First-principles data

PBEsol on rescaled r2SCAN geometries gives a freestanding 0.42-nm-diameter nanowire oriented along the [001] direction of ZrSi2 [Cmcm, #63] (one 3-atom ZrSi2 unit per period, alternative magnetic configuration with atomic moments totaling 0.45 μB, the largest 0.43 μB) a relative energy per 3-atom cell (above its spin state with moments of up to 0.7 μB that sum to 0.71 μB) of 0.009 eV.